DFT results

We ran r²SCAN on a Ga atom (bonded to 4 O; 3.05 Å from the defect) at interstitial H (charge -1; as H on metal; nearest metals Ga at 1.7 Å, Ga at 2.2 Å, In at 2.3 Å, In at 2.9 Å and Ga at 3.1 Å) in amorphous In-Ga-O with In:Ga = 1:1 (remark: such values missed their lab check; a learned potential made the glass; usually not the lowest form at this charge; includes a lasting rearrangement of the glass) and found that its quadrupole coupling C_Q of ⁷¹Ga is 12.2 MHz and its field-gradient asymmetry η is 0.75. When CH<sub>3</sub>CC* dissociation to CH<sub>2</sub>CC* + H* at the (10-11) surface of ruthenium is calculated with r²SCAN+rVV10//rev-vdW-DF2 (remark: not checked against measurements), the reaction energy (each species adsorbed separately) is -0.19 eV. We ran r²SCAN+rVV10 on the reaction [C2H3O2]* + HfCl4 → Cl* + [C2H3O2]HfCl3 at a full inhibitor layer of acetic acid (bound by AcOH + OH* → C2H3O2* + H2O; 0.7 per nm²) on model SiOCH: methylated a-SiO<sub>2</sub>, 2.8 Si-CH<sub>3</sub> nm⁻², 1.4 OH nm⁻² (1.45 nm² periodic slab model) (remark: not checked against measurements; one patch of a glass that a learned potential made; the slab may have a lower form) and found that its transition-state energy (relative to the separated reactants) is 0.24 eV, its activation barrier (from the adsorbed state) is 1.23 eV, its reaction energy (from the separated reactants to the adsorbed products) is -0.41 eV and its reaction energy (from the separated reactants to the separated products) is 0.04 eV. We ran r²SCAN+rVV10 on a regular Al-O bond near the interface of Al2O3 on GaN(0001) (1.6 Å into the amorphous Al2O3 from interface 1, the Ga face, (0001), of GaN against Al2O3, total charge 0, reaction: among the atoms of Al-O + HF, a step that breaks O-Al, Al-O and O-Al and forms Ga-O, O-Al, O-Al, O-Al, Al-O and Al-F) (remark: one path at one site in one model; a more direct path may be much lower; not checked against measurements) and found that its forward barrier is 0.95 eV and its reverse barrier is 1.17 eV. We ran HSE06 on wurtzite Al<sub>0.75</sub>Sc<sub>0.25</sub>N with 6.25% Mg on the cation sublattice compensated by V_N on 2.08% of N sites (no applied stress, one SQS realization with cell contents Al<sub>33</sub>Sc<sub>12</sub>Mg<sub>3</sub>N<sub>47</sub>) (remark: the same calculation in r2SCAN+rVV10 missed its lab check) and found that its electromechanical coupling kt² is 19.5 %. We ran DLPNO-CCSD(T)/CBS//B3LYP-D4 plus ωB97M-V/SMD solvation on H<sub>3</sub>O⁺-mediated Si–N hydrolysis in the SiN_x cluster model Si(NH<sub>2</sub>)<sub>2</sub>F-NHSiH<sub>3</sub> in aqueous acid (1 further explicit water, etchant at 1 mol/L, associative path) (remark: this method missed its lab check; with so few waters the separated reactants lie too high, so the etchant seems too reactive) and found that its Gibbs energy of the reactant complex relative to the separated reactants (25 °C) is -22.7 kJ/mol, its Gibbs energy of the first transition state relative to the separated reactants (Si-O forms, 25 °C) is -18.6 kJ/mol, its Gibbs energy of the first intermediate relative to the separated reactants (adduct, 25 °C) is -38.5 kJ/mol, its Gibbs energy of the second transition state relative to the separated reactants (2 H transfers, 25 °C) is -7.5 kJ/mol, its Gibbs energy of the second intermediate relative to the separated reactants (adduct, 25 °C) is -101.2 kJ/mol and its Gibbs energy of the third transition state relative to the separated reactants (Si-O forms and H transfer, 25 °C) is -18.0 kJ/mol. When interstitial O in amorphous Ga-Zn oxide (Ga:Zn = 2:1) (at a site where it rests at charge 0 as a peroxide ion, with O bonded to Ga at 1.85 Å, Ga at 1.97 Å, and O bonded to Zn at 2.03 Å, Ga at 2.13 Å, Fermi level at the conduction band minimum, against ½O2) is calculated with r²SCAN (remark: a learned potential made the glass; not checked against measurements, and a related check on crystals missed; one site in one model), the formation energy (charge 0) is 0.87 eV and the formation energy (charge -2) is -1.62 eV. We ran ωB97M-V//ωB97X-D3(BJ) on gaseous RhI2 (name: rhodium diiodide) and found that its Rh 4d share of the extra electron's orbital in the relaxed anion is 62 %, its Rh 5s share of the extra electron's orbital in the relaxed anion is 23 %, its I 5p share of the extra electron's orbital in the relaxed anion is 13 % and its root-mean-square radius of the extra electron's orbital in the relaxed anion is 1.6 Å. We ran ωB97X-D3(BJ) on gaseous Zn(NiPr2)⁺ (triplet, cation of: (diisopropylamido)zinc) (remark: a ground state's spin is unsure; the ion is at best metastable) and found that its Hirshfeld charge on the Zn atom is 0.50 e, its Hirshfeld charge on the diisopropylamido ligand is 0.50 e, its Hirshfeld spin population on the Zn atom is 0.86 and its Hirshfeld spin population on the diisopropylamido ligand is 1.14. We ran ωB97M-V//ωB97X-D3(BJ) on gaseous YCp (name: (cyclopentadienyl)yttrium) (remark: not checked against measurements; a ground state's spin is unsure) and found that its vertical ionization energy is 5.60 eV, its adiabatic ionization energy is 5.55 eV, its vertical electron affinity is 0.25 eV and its adiabatic electron affinity is 0.32 eV. We ran ωB97M-V//ωB97X-D3(BJ) on the gas-phase dissociative ionization e⁻ + Mg(SiH3)Cl → Mg(SiH3)⁺ + Cl + 2 e⁻ (remark: not checked against measurements) and found that its thermochemical threshold energy at 0 K is 11.27 eV. We ran transition-state theory on r²SCAN+rVV10 on the reaction SiH4(g) → SiH3* + H* (dissociative adsorption) at the two atoms of one dimer (bare Si and bare Si) on clean Si<sub>0.75</sub>Ge<sub>0.25</sub>(001)-(2×1) surface (2.41 nm² simulation cell) (remark: this method missed its lab check on barriers; one random arrangement of the alloy) and found that its log10 of the rate of crossing the barrier in s⁻¹ (from the gas at 1 Torr, per free site, 400 °C) is 3.4, its log10 of the rate of crossing the barrier in s⁻¹ (from the gas at 1 Torr, per free site, 600 °C) is 3.3, its log10 of the rate of crossing the barrier in s⁻¹ (from the gas at 1 Torr, per free site, 800 °C) is 3.3, its log10 of the rate of crossing the barrier in s⁻¹ (from the gas at 1 Torr, per free site, 1000 °C) is 3.4, its log10 of the rate constant of crossing the barrier in s⁻¹ (from the adsorbed state, 400 °C) is 10.1 and its log10 of the rate constant of crossing the barrier in s⁻¹ (from the adsorbed state, 600 °C) is 10.6. We ran ωB97M-V//ωB97X-D3(BJ) on the gas-phase dissociation SiF3(NEt2) → SiF2(NEt2) + F (remark: not checked against measurements) and found that its bond dissociation energy at 0 K is 7.02 eV. We ran r²SCAN on a self-supporting film (orientation (111), thickness 1.18 nm) of cubic Al<sub>3</sub>Sc (space group Pm-3m) (slab of 5 atomic layers, ordered O adlayer (3.5 atoms/nm²) on the top surface) (remark: this method missed its lab check on elements' work functions) and found that its work function (mean of the top and bottom faces) is 4.31 eV. When an N atom (bonded to 2 H and N) of intact adsorbed N2H4 on bare NiSi(010), in the setting Pnma, whose b is the shortest axis (coverage 0.89 per nm²) is calculated with PBEsol ΔSCF on r²SCAN+rVV10 geometries (remark: not checked against measurements; the thin slab distorts; the surface is metastable, as it has a lower form; at best metastable, as a reacted form is lower), the core-level N 1s binding-energy shift (relative to N bonded to 2 H and N in gaseous N2H4, after adding the adsorbate-free surface's work function) is -1.29 eV. We ran DD-RSH-CAM on a F<sub>Te</sub> center in rhombohedral Sb<sub>2</sub>Te<sub>3</sub> (site 3a, first coordination shell 6 × Sb, average site–Sb distance 3.16 Å) (remark: an unsure finite-size correction; spin-orbit coupling matters here, and is left out; a charge may not be stable; this method missed its lab check) and found that its transition level above valence band (+1/-1) is 0.17 eV and its transition level below conduction band (+1/-1) is 0.11 eV.